DFT results

formula, symmetry, case, functional, remark, result
"TiN(111), with a full layer of O in the places of the next N, and H on one O in three", -, "Mo atom (bonded to 6 F, and to Ti of the surface) of intact adsorbed MoF6, coverage 1.08 per nm²", PBEsol ΔSCF on r²SCAN+rVV10 geometries, "its lab check passed, but had no case like this; an idealized termination; may be in another magnetic state; its calibration, in a metal, may not carry over; a bond of the surface opens; less sure for a transition metal in a compound", Fermi-referenced Mo 3d5/2 XPS binding energy calibrated to a single measured peak 229.60 eV
amorphous Ga₂O₃ (a-Ga₂O₃), -, "Ga atom (bonded to 5 O at 1.90 to 1.97 Å) (the higher in coupling of 2 such), non-defective cell, melt-quench realization 2", r2SCAN, such values missed their lab check; a learned potential made the glass, NQCC C_Q for Ga-71 17.3 MHz; asymmetry ηQ of the quadrupole coupling tensor 0.63
gas-phase dissociative ionization e⁻ + Si(CH2Ph)(OMe)3 → Si(CH2Ph)(OMe)2 + OCH3⁺ (rearranged) + 2 e⁻, -, -, ωB97M-V//ωB97X-D3(BJ), not checked against measurements, thermodynamic energy threshold E_thr at 0 K 12.45 eV
Q³ α-cristobalite SiO₂(101) surface (4.9 SiOH nm⁻²), -, "band of the Hf-N stretch of N bonded to two C and Hf (mixed with the torsion of CH3 bonded to C; the 3rd highest in wavenumber of 3 such; 2 modes per cell) at the reacting site after the step O-H* + Hf(NEtMe)4 → O-Hf(NEtMe)3* + HNEtMe, cell area 1.6 nm²", r²SCAN+rVV10, "such values missed their lab check in r2SCAN+rVV10; the product may have lower forms; less sure, as it couples to atoms that were held", minimum harmonic wavenumber among the band's modes 305 1/cm; harmonic vibrational frequency of the band's highest mode 311 1/cm
protolytic elimination of CH₄ from Al(CH₃)₃ + N₂H₄ to form Al(NH₂NH)(CH₃)₂ in the gas phase, -, -, PBE0-D3(BJ)//ωB97X-D3(BJ), -, 298 K reaction enthalpy -98.3 kJ mol⁻¹
0.25 ML O(hcp)/Ru(0001)-(2×2), -, "C atom (in C9H9O3Ru; bonded to 2 H, C and Ru; C-C 1.42 Å, C-Ru 2.25 Å) of the adsorbed product of the step Ru(dmbd)(CO)3 → C9H9O3Ru* + H* (Ru(dmbd)(CO)3 dissociates at a C-H bond of one of the diene's methyls; dmbd = 2,3-dimethylbutadiene), surface concentration Γ = 0.99 nm⁻²", r²SCAN on r²SCAN+rVV10 geometries, the product may have lower forms, ground-state q_Bader(C) -0.11 e; Bader charge of C with the core hole (hole charge included) -1.18 e; increase in the adsorbate's Bader electron population with the core hole (an overestimate of the charge transfer) 0.89
amorphous In-Ga-Zn-O (In:Ga:Zn = 3:1:2), -, "Zn atom (bonded to 4 O; 3.41 Å from the defect) at an O vacancy holding one H (charge +1; as H on metal; the missing O was bonded to 2 In and 2 Zn; nearest metals Zn at 1.9 Å, In at 2.1 Å, In at 2.9 Å, Zn at 3.1 Å and Ga at 3.1 Å)", r2SCAN, "not checked against measurements; a learned potential made the glass; without the cell's charged background, about 0.2 eV higher per unit of positive charge; with the core hole its sign may differ", "initial-state Zn 1s binding energy relative to the average for zinc in the defect-free film -0.27 eV; Zn 1s binding energy shift in the initial-state approximation, relative to the same atom without the defect -0.03 eV"
homogeneous gas-phase silylation step Pt(CH₃)₂(CO)₂ + SiH₄ → Pt(SiH₃)(CH₃)(CO)₂ + CH₄, -, -, PW6B95-D3(BJ)//ωB97X-D3(BJ), not checked against measurements, enthalpy change at 298 K from the separated reactants to the singlet activated complex of step 1 of 2 95.8 kJ mol⁻¹
AuAl, P21/m, "Au-Al divacancy, cell with β = 92°", r²SCAN + transition-state theory with r²SCAN vibrations, this method missed its lab check on diffusion in compounds; a lower path may exist, "decadic logarithm of the defect diffusivity in cm²/s at 300 °C, across (001) -8.5"
Pd at the Σ5 (210)[001] symmetric tilt grain boundary in fcc Cu, -, "substituting on the most compressed Cu site, one solute atom per 0.86 nm²", r2SCAN, this method missed its lab check, "dopant or impurity segregation energy, bulk Cu substitutional site as zero (negative if trapped) 0.01 eV"
wurtzite aluminum nitride, P6₃mc, "nitrogen vacancy defect (Vac_{N}), charge +2, spin 1/2, about C3v symmetry, nucleus: Al with 3 N at 1.83 to 1.84 Å, with the most spin, mean of 3 alike", r²SCAN on HSE06 geometries, -, quadrupole coupling constant CQ(²⁷Al) 23.0 MHz; ∫(ρ↑ − ρ↓) dV over the atom's Voronoi cell 0.196 electrons
clean monoclinic HfO₂(1̄11) slab, -, "surface Hf atom (bonded to 6 O, and to N of the adsorbate; 0.8 Å below the adsorbate-free surface's top heavy atom; one of 2 alike) beside intact adsorbed HfCp(NMe2)3, surface concentration Γ = 0.76 nm⁻²", HSE06 ΔSCF on r²SCAN+rVV10 geometries, "its lab check passed, but had no case like this; its calibration, in a metal, may not carry over; less sure for a transition metal in a compound", "Hf 4f7/2 BE (vs. E_vac of the adsorbate-free surface, one-point calibration to experiment) 21.30 eV"